LDA run on wurtzite GaN with Sc on 41.7% of the cation sites, with the dopants confined to every second basal plane, stress-free, Ga28Sc20N48 cell, single domain (remark: not checked against measurements) finished: 33 component of the piezoelectric stress tensor e = 1.53 C m⁻², 31 component of the piezoelectric stress tensor e = -0.43 C m⁻², 15 component of the piezoelectric stress tensor e = -0.32 C m⁻², thin-film piezoelectric stress constant e31,f (clamped) = -1.27 C m⁻²
r²SCAN+rVV10 run on amorphous Ta2O5 with 4.7 OH per 100 Å² of surface, reaction Ru(tmm)(CO)3 → Ru(tmm)(CO)2* + CO (Ru(tmm)(CO)3 = tricarbonyl(trimethylenemethane)ruthenium) at a full inhibitor layer of acetylacetone (enol) (bound by Hacac + OH* → C5H7O2* + H2O; 3.1 per nm²), 1.27 nm² periodic slab model (remark: an unconfirmed saddle; one patch of a glass that a learned potential made; the slab has a lower form) finished: r‡(Ru–O) for the reacting atoms = 3.60 Å, r‡(Ru–C) for the reacting atoms = 2.89 Å
rev-vdW-DF2 run on formation of SiHF* and an adsorbed hydrogen atom from SiH2F* on silicon-terminated C49-type TiSi2(021) (Miller indices for a < c < b) (remark: not checked against measurements) finished: reaction energy with each species adsorbed separately = -0.13 eV
detailed balance with unit sticking on r²SCAN+rVV10//rev-vdW-DF2 run on Ru(chd)(CO)3 adsorbed on Ru(10-15), chd: 1,3-cyclohexadiene (remark: the same calculation in rev-vdW-DF2 missed its lab check on binding energies; some starts fell apart, so it may be short-lived) finished: log10 k_des (s⁻¹) at 200 °C = -29.6, log10 k_des (s⁻¹) at 300 °C = -20.7, log10 k_des (s⁻¹) at 400 °C = -14.6
r²SCAN with HSE06 band edges run on rutile TiO2, boron at the titanium position (B_Ti) (remark: a further charge may be stable; this method missed its lab check) finished: maximum stable charge state, q_max = 3 e, lowest value of q among the stable charge states = -1 e
HSE run on LuZn3 in Pnma, No. 62, relaxed using the r2SCAN functional, b the shortest axis and c the longest finished: Fermi velocity averaged over the Fermi surface = 6.54 ×10⁵ m/s
r²SCAN run on TaN in P-6m2, No. 187, WC-type, (11-22)[11-2-3] shear, other stress components relaxed finished: deformation energy (21% strain in shear) = 392.7 meV per atom, deformation energy (24.5% strain in shear) = 514.6 meV per atom, deformation energy (28% strain in shear) = 641.3 meV per atom
DD-PBE0 on HSE06 geometries run on 4H-SiC in P63mc, B on C's site next to interstitial H, 4H polytype, charge -1, spin 1/2, on the quasi-cubic site of C, about Cs symmetry, nucleus: Si with 1 H at 1.70 Å, 3 C at 1.87 to 1.89 Å and 1 B at 1.99 Å, 1.7 Å from the atom with the most spin (remark: this charge is never the stable one) finished: Voronoi atomic spin population ρ = 0.052 electrons
r²SCAN+rVV10 on rescaled rev-vdW-DF2 geometries run on one Ta-for-Si substitution 2.7 Å deep in IrSi(011) with Si termination, shortest axis b, longest axis c (remark: the same calculation in rev-vdW-DF2 missed its lab check on pure metals; a whole plane shifted sideways, so it may depend on the slab's size; reference state: a whole plane shifted sideways, so it may depend on the slab's size) finished: seg. energy (ref. like site at depth 4.5 Å, negative favors this site) = -0.42 eV
r²SCAN+rVV10 run on Ti adatom on a free-standing h-BN monolayer with a 21.8° 5-7 grain boundary with N-N bonds, adatom binding site reached from the lower side (remark: this method missed its lab check) finished: h above the central plane of the sheet = -2.11 Å
LAK on r²SCAN geometries run on amorphous-phase InGaZnO4, In atom (bonded to 5 O and 1 H; to 6 O without the defect; 2.18 Å from the defect) at an O vacancy holding two H (charge +2; as one H on metal and a hydroxyl; the missing O was bonded to 3 In and 1 Zn; nearest metals In at 2.0 Å, In at 2.3 Å, In at 2.4 Å, Zn at 2.4 Å and Zn at 3.0 Å) (remark: such values missed their lab check, which had only other elements; a learned potential made the glass) finished: ¹¹⁵In quadrupolar coupling constant C_Q = 199 MHz
optB86b-vdW on r²SCAN geometries run on CoSi2 in Fm-3m, No. 225, copper diffusing by the vacancy mechanism, substitutional on the Co site, paired with V_Co (remark: the same calculation in r2SCAN missed its lab check; an upper bound) finished: Q at fixed vacancy concentration = 2.54 eV
r²SCAN on r²SCAN+rVV10 geometries run on vitreous Si3N4, one Ne atom, energetically preferred site in one glass model, centered 2.43 Å from the nearest atom of the unperturbed network, closest approach Ne–N at 2.50 Å (remark: not checked against measurements; a learned potential made the glass) finished: solution energy E_sol (gas-phase reference, negative = bound) = 0.41 eV
r²SCAN ΔSCF on r²SCAN+rVV10 geometries run on p(2×1)-O/Mo(110) (0.5 ML, threefold hollow), O atom (bonded to H and C, and to 2 Mo of the surface) of intact adsorbed BuOH, adsorbed at a surface density of 0.89 × 10¹⁴ per cm² (remark: not checked against measurements) finished: core-level O 1s binding-energy shift (relative to O bonded to H and C in gaseous BuOH, after adding the adsorbate-free surface's work function) = 0.09 eV, initial-state part of the O 1s shift (relative to O bonded to H and C in gaseous BuOH, after adding the adsorbate-free surface's work function) = 3.21 eV, final-state (screening) part of the O 1s shift (relative to O bonded to H and C in gaseous BuOH, after adding the adsorbate-free surface's work function) = -3.12 eV
harmonic transition-state theory on RPBE//rev-vdW-DF2 run on BBB_ads → B2_ads + B_ads on aluminum-terminated Al3Ti(110) (remark: the surface itself rearranges; the saddle has no imaginary mode on a rigid slab) finished: decadic logarithm of the forward rate coefficient in s⁻¹ at 200 °C = -1.3, decadic logarithm of the forward rate coefficient in s⁻¹ at 300 °C = 1.2, decadic logarithm of the forward rate coefficient in s⁻¹ at 400 °C = 3.0, base-10 logarithm of the per-site reverse rate constant in s⁻¹ at 300 °C and unit coverages = 7.8
RPBE run on a regular Si-O bond near the interface of amorphous SiO2 on amorphous InGaZnO4 (model 2), 2.1 Å into the amorphous SiO2 from interface 1, total charge 0, reaction: Si-O + a free H atom → Si• + H-O (remark: one path at one site in one model; an end point may not be fully relaxed; a higher saddle may be missing; more than one step, with one saddle converged; not checked against measurements) finished: energy of the transition state relative to the neutral site alone and a free H atom = 1.00 eV